Simulation summary

According to r²SCAN+rVV10, the reaction Si-O + HF → Si-F + H-O of one molecule with one Si-O bond in SiO$_{2}$ glass of ordinary density modelled by the bond-switching method (single 1.62 Å bond picked for low TS energy, attacked Si 4-fold coordinated by O, leaving O 2-fold coordinated by Si, bond angle at that O 122°) (remark: this method missed its lab check on reaction energies; the glass is a bond-switching model; the attacked bond doesn't fully break) has a ΔE$_{rxn}$ (vs. free molecule + empty glass, negative = favourable) of -0.60 eV.
According to r²SCAN+rVV10//rev-vdW-DF2, O atom transfer from adsorbed MoOI$_{2}$ to the Si-terminated (112) surface of tetragonal MoSi$_{2}$, leaving MoI$_{2}$* (remark: this method puts whole depositions too far uphill) has a ΔE$_{r}$ (each adsorbed species calculated separately) of -0.59 eV.